Computed values

Crystal  Symmetry  Functional  Electron effective mass [electron masses]
In2GaAl2P5  R3m  PBEsol  0.13